With MACE-MPA-0+D3(BJ) (machine-learned potential), we obtain for ZnHg5Te6 [P31m] a cell volume per atom of 34 Å³/atom.

With optPBE-vdW, we obtain for a neutral Cu vacancy (site 4 of 5) in ScZrCu10 [Pmmm] (24-atom cell, from the pure elements) (remark: doubtful: it includes the strain energy of another functional's geometry) an energy of formation of 0.8 eV.